[vdW-DF2] WMoTe4 [Cm], free-standing 2D crystal, N = 4 layers (remark: doubtful): electron affinity χ = 4.19 eV
[HSE06] wurtzite boron nitride(10-10) surface, film 6.6 angstroms in thickness: electron affinity χ = 1.11 eV [experiment: BN (cubic, F-43m): electron affinity -0.3 eV]
[PBE] Sb4Se3Te3, sheet (remark: doubtful): electron affinity χ = 4.41 eV
[HSE06@PBE] CsKBr2 [R-3m], (11-20) surface, 7.4 Å film: electron affinity χ = 1.49 eV